Calculated properties

According to DFT (LDA), Cd_Bi in Ca5Bi3 in P6_3/mcm, hexagonal (1/12 substitution) (remark: doubtful: it includes the strain energy of another functional's geometry) has a ΔE_sub of 2.03 eV.
At the DFT-PBEsol level, Cl_S in Cu3AlS4 in I-42m, tetragonal (1/16 substitution) shows a DOS within ~0.4 eV of EF of 0.575 states/eV per atom.
According to DFT-PBEsol, SrMg2Au in Cmcm has a DOS within ~0.2 eV of EF of 0.547 states/eV per atom, a G_VRH of 20.46 GPa, a Hill-averaged Young's modulus of 52.33 GPa, a νH of 0.279, a polycrystalline longitudinal elastic wave velocity vl of 3.501 km s⁻¹ and a S-wave velocity of the polycrystalline material of 1.940 km s⁻¹.
At the DFT-PBEsol level, Mn_Ti (5-fold site) in Ti2Ge in P4/nmm, tetragonal (1/16 substitution) shows a DOS within ~0.4 eV of EF of 0.908 states/eV per atom, a spin polarization near EF of 1.57 %, a total magnetic moment per cell of 3.294 μB and a largest single-site spin moment (m_max) of 2.984 μB.
At the DFT-r2SCAN level, a neutral Al-on-Cr antisite in CrAl7 in Fm-3m (32-atom cell, Al-rich) (remark: doubtful) shows an E_form of -0.04 eV.
According to HSE12, RuRh2Pd in R-3m, rhombohedral has a calculated band gap of 0.00 eV.
At the N12 level, the (100) face of Ca3Zn in Pnma, orthorhombic (3.9 Å thick) shows a DOS within ~0.2 eV of EF of 0.959 states/eV per atom.
At the PBEsol+DMFT level, Ni4AuS8 in F-43m, cubic shows a maximum PM-phase persistent d-shell moment of 0.117 μB and a largest instantaneous d-shell moment m_inst of 1.126 μB.
At the DFT-PBEsol level, the (010) face of In2AlSb3 in Cm, monoclinic (11.5 Å thick) shows a workfunction of 4.39 eV.
At the SCAN+rVV10 level, V_Te (q = 0) (site 2 of 4) in Pb2SnSeTe2 in P1, triclinic (24-atom supercell, referenced to the pure elements) (remark: doubtful: it includes the strain energy of another functional's geometry) shows an E_form of 1.93 eV.
According to EAM (force field), the (110) face of FeCoPt2 in Pmmm, orthorhombic (6.5 Å thick) has a surface energy σ of 2.45 J m-2.
According to BEEF-vdW, S_P in YRu4P12 in Im-3, cubic (1/24 substitution) has a DOS within ~0.4 eV of EF of 0.155 states/eV per atom.
At the DFT-r2SCAN level, Ge_C in TlBC4N4 in C2/c, monoclinic (1/16 substitution) shows a cell length a of 9.969 angstrom, a unit-cell parameter b of 14.39 angstrom, a cell length c of 7.159 angstrom, an average distance from the dopant atom to the nearest neighboring atom of 1.655 angstrom and a ΔV_atom/V_atom of 2.790 %.
According to DFT (LDA), Se substituting for O in ilmenite-type LiNbO3 in R-3 (1 in 24) has a calculated width of the largest electronic gap close to EF of 2.473 eV and a calculated energy of the lowest unoccupied state relative to the highest occupied state of 2.473 eV. Experimentally, undoped LiNbO3 (R3c) has an optical gap of 3.8 eV (optical absorption).
According to DFT-PBEsol, V_N (q = 0) (site 1 of 8) in ScAlN2 in Pm, monoclinic (32-atom supercell, referenced to the pure elements) has an E_form of 4.59 eV.
According to WC, a (010) film of Ti4In (about 8 Å thick ({001} on the underlying tetragonal axes)) (remark: doubtful: the cells may be in different spin or electronic states, so their differences needn't come from the stated change) has a workfunction of 3.23 eV.